Computed values

| compound | system | theory | vertical position of H above the clean surface's outermost atoms [Å] | off-site displacement of H [Å] | closest hydrogen–molybdenum contact distance [Å] | H Bader charge [e] | Δr_max (host atoms) [Å] |
|---|---|---|---|---|---|---|---|
| one H atom filling a monovacancy 4.4 Å beneath the Mo(110) surface | side-of-vacancy site for H, vacancy formation energy included | rev-vdW-DF2 | -4.48 | 1.28 | 1.91 | -0.36 | 0.09 |